DFT results

near-interface H interstitial in nitrided SiO₂/4H-SiC on the polar faces, 4.7 Å into the 4H-SiC from interface 2, the C face, (000-1), of 4H-SiC against nitrided SiO2, bonded to 1 C at charge +1, bonded to 4 Si at charge -1 | HSE06 hybrid DFT (remark: one site in one model; a metastable level; its depth differs with its charge; this method missed its lab check) | ε(0/-1) − E_VBM, 4H-SiC 1.29 eV | 0/-1 transition level below the CBM of 4H-SiC 1.85 eV | thermodynamic charge-state transition energy (0/-1) measured from the valence band top of amorphous SiO₂ 3.61 eV | energy from the 0/-1 transition level up to the amorphous SiO₂ CBM 3.86 eV